Compound; Space group; System; Method; Remark; Result
zinc-blende ZnSe; F-43m; As on Se's site, charge -1, no free-carrier scattering, 1e20 defects/cm³; HSE06 (partly with r2SCAN force constants) + T-matrix and Boltzmann transport; "the same calculation in r2SCAN missed its lab check on dopants that give free carriers; the defect's scattering is probably a little low; the change in the bonds probably reaches beyond the atoms calculated"; lattice thermal conductivity at 300 K with defect scattering from force-constant changes only 16.5 W/(m·K)
cubic Y2O3; Ia-3; Ge on Y's site next to Si on Y's site, charge +1, spin 1/2, on the Y site with 6 O at a mean 2.28 Å and the Y site with 6 O at a mean 2.28 Å, about C1 symmetry, nucleus: O with 1 Ge at 1.89 Å and 3 Y at 2.37 to 2.47 Å, 1.89 Å from the atom with the most spin; r2SCAN on HSE06 geometries; this charge is never the stable one; "oxygen-17 quadrupole coupling constant (QCC) -4.93 MHz; spin density integrated over the atom's Voronoi cell 0.106 electrons"
aqueous oxidation of the Ge-Si bond in Ge(SiH3)2(OH)-SiH3, a cluster model of SiGe, by peracetic acid with HF; -; one-step oxidation mechanism, with 3 additional explicit waters, etchant as a preformed complex at 1 M; ωB97M-V/SMD//B3LYP-D4; this method missed its lab check; "ΔE_el(separated reactants → reactant complex) -42.9 kJ mol⁻¹; electronic energy of the transition state relative to the separated reactants (Ge-O forms, Si-O forms, Ge-Si breaks, O-O breaks and H transfer) 12.6 kJ/mol; electronic energy of the post-reaction complex with respect to the separated reactants -499.9 kJ mol⁻¹"
wurtzite indium(III) nitride; No. 186; La-on-In substitution (La_In), charge state q = 0; PBEsol; -; "lanthanum–nitrogen distance for the 3 closest nitrogen neighbors 2.33 Å; 4th shortest La–N interatomic distance 2.36 Å"